Simulation summary

crystal; space group; functional; bulk modulus [GPa]
K4Li4Se3S; I4mm; DFT-PBEsol; 27
ScZnNiIn; F-43m; DFT-HSE06; 102
ScAuIn5; P4/mmm; DFT-PBEsol; 68
Po3TeCl4; Cm; optPBE-vdW; 15
Mg2ZnCdPt2O8; Imm2; DFT-PBEsol; 146
MgGa2SnN4; I-42m; HSE12s; 174
BaPtTe; P63/mmc; PET-OMAD-S (machine-learned potential); 63
Sr4PBiO; I4mm; PET-MAD-S 1.6 (machine-learned potential); 41
AlYPd2; P4/mmm; DFT-PBEsol; 121
ordered Sn0.75Ge0.25Se2; P2/m; r²SCAN+rVV10; 34
La2Al2Se; R-3m; DFT-HSE06; 66
Na4ZnP2; R-3m; PET-OMat-S (machine-learned potential); 24